Calculated properties

DFT-r2SCAN predicts that NiPd3Ti4 in Cm, monoclinic (remark: doubtful: it includes the strain energy of another functional's geometry) has a mixing energy relative to NiTi and PdTi in the P21/m structure of 31.17 meV/atom.